DFT results

1. γ-InSe [R3m], Se-site Cl, Wyckoff site 3a, (x, y, z) = (0, 0, 0.28), atomic chemical potentials minimizing the defect formation energy: r²SCAN+rVV10 with HSE06 band edges formation energy with Fermi level at valence band top (charge +1) 0.08 eV, formation energy with Fermi level at valence band top (charge 0) 1.21 eV, formation energy with Fermi level at valence band top (charge -1) 2.35 eV